DFT results

ordered InSe0.5S0.5, isolated sheet, +4% in-plane uniaxial strain perpendicular to the shortest lattice vector, other dimensions fixed by DFT-LDA → IP 6.2 eV